Pt3SbP in P4mm
functional: r²SCAN
density: 13.37 g/cm³
cohesive energy: 4.99 eV/atom
states at Fermi level: 0.591 per eV per atom

InAlS2 in I4/mcm
functional: r2SCAN+rVV10
density: 3.83 g/cm³
cohesive energy: 4.15 eV/atom
states at Fermi level: 0.014 per eV per atom

KAgTe in Cmcm
functional: r2SCAN+rVV10
density: 4.55 g/cm³
cohesive energy: 2.85 eV/atom

Cs2In2Sb2O7 in P-3m1
functional: r2SCAN+rVV10
density: 4.70 g/cm³
energy above competing phases: 107 meV/atom
cohesive energy: 4.15 eV/atom

LiTlPb2 in P4/mmm
functional: r²SCAN
density: 9.53 g/cm³
cohesive energy: 2.44 eV/atom
states at Fermi level: 0.517 per eV per atom

AlGe2Br4F3 in P-6m2
functional: rev-vdW-DF2
density: 3.81 g/cm³
states at Fermi level: 0.077 per eV per atom

Hg2WO4 in C2/c
functional: r2SCAN+rVV10
density: 9.67 g/cm³
energy above competing phases: -24 meV/atom
cohesive energy: 4.55 eV/atom

K2GaAlTe4 in C2
functional: r2SCAN+rVV10
density: 4.01 g/cm³
energy above competing phases: 41 meV/atom
cohesive energy: 3.18 eV/atom

RbGeI3 in R3c
functional: r²SCAN
density: 4.03 g/cm³
energy above competing phases: 16 meV/atom
cohesive energy: 2.56 eV/atom

LiTlSe in Pnma
functional: r²SCAN
density: 6.80 g/cm³
energy above competing phases: 48 meV/atom
cohesive energy: 2.95 eV/atom

TiW3P4 in Pm
functional: r²SCAN
density: 10.17 g/cm³
energy above competing phases: 35 meV/atom
cohesive energy: 5.88 eV/atom
states at Fermi level: 0.51 per eV per atom

Sc2ZrAl2C3O2 in R3m
functional: r²SCAN
density: 4.21 g/cm³
cohesive energy: 6.64 eV/atom
states at Fermi level: 0.045 per eV per atom

Cs2AlBS4 in Fddd
functional: r2SCAN+rVV10
density: 3.18 g/cm³
cohesive energy: 4.25 eV/atom

CsLi5S3 in Pnnm
functional: r²SCAN
density: 2.40 g/cm³
energy above competing phases: 47 meV/atom
cohesive energy: 3.36 eV/atom

PaRe2 in I41/amd
functional: r²SCAN
density: 17.93 g/cm³
energy above competing phases: 10 meV/atom
cohesive energy: 7.34 eV/atom
states at Fermi level: 1.09 per eV per atom

Pt2NiGe in P4/mmm
functional: r²SCAN
density: 15.61 g/cm³
energy above competing phases: 61 meV/atom
cohesive energy: 5.24 eV/atom
states at Fermi level: 0.25 per eV per atom

wolframite-type ScTaO4
functional: r2SCAN+rVV10
density: 6.95 g/cm³
energy above competing phases: -74 meV/atom
cohesive energy: 7.52 eV/atom

Li3Cu2Be in C2/m
functional: r²SCAN
density: 3.26 g/cm³
cohesive energy: 2.68 eV/atom
states at Fermi level: 0.328 per eV per atom

MgGeO3 in R32
functional: r²SCAN
density: 5.01 g/cm³
energy above competing phases: 69 meV/atom
lab value: MgGeO3 (ilmenite, R-3): density 4.97 g/cm³

gamma′-GaSe
functional: r2SCAN+D4
density: 4.99 g/cm³
energy above competing phases: -88 meV/atom
lab value: GaSe (phase not stated): density 5040 kg/m³

CsSrBiO3 in P63mc
functional: r²SCAN
density: 6.20 g/cm³
energy above competing phases: 38 meV/atom
cohesive energy: 4.16 eV/atom

CsTlTe in P3m1
functional: r2SCAN+rVV10
density: 5.82 g/cm³
energy above competing phases: 8 meV/atom
cohesive energy: 2.66 eV/atom

SrLaSe2 in P4/nmm
functional: r²SCAN
density: 5.42 g/cm³
energy above competing phases: 19 meV/atom
cohesive energy: 4.99 eV/atom
states at Fermi level: 0.26 per eV per atom

LaGaAl in P-6m2
functional: r²SCAN
density: 5.28 g/cm³
energy above competing phases: -7 meV/atom
cohesive energy: 4.15 eV/atom
states at Fermi level: 0.50 per eV per atom